DFT results

CaNi4In [F-43m, cubic] by r²SCAN → Im ε_inter at ħω = 0.5 eV 71, Im ε_inter at ħω = 0.75 eV 78, Im ε_inter at ħω = 1 eV 51, Im ε_inter at ħω = 1.25 eV 42, Im ε_inter at ħω = 1.5 eV 33, Im ε_inter at ħω = 2 eV 13
K2Sc2HfTe6 [C2/m] by r2SCAN+rVV10 → abs(CQ) for Sc 3.77 MHz, highest ν_NQR(Sc) 0.805 MHz, Vzz at the Hf nucleus -3.69 ×10²¹ V/m², EFG asymmetry (Hf) 0.52, abs(CQ) for Hf 301 MHz, highest ν_NQR(Hf) 62.6 MHz
MgRh14Ir [P4/mmm, tetragonal] by r²SCAN → Rh 4d PDOS per atom integrated over occupied states 8.2, rhodium 4d band centre (filled states only, Fermi level at zero) -3.03 eV, Ir 5d PDOS per atom integrated over occupied states 7.8, iridium 5d band centre (filled states only, Fermi level at zero) -3.59 eV
U2Rh2In [P4/mbm, tetragonal] by r²SCAN → intraband plasma frequency 1.71 eV, √⟨v_F²⟩ 1.62 ×10⁵ m/s, bulk resistivity × electron mean free path 30.8 ×10⁻¹⁶ Ω m², minimum plasma frequency 1.62 eV, maximum plasma frequency 1.88 eV, ρλ along the most favorable axis 24.7 ×10⁻¹⁶ Ω m²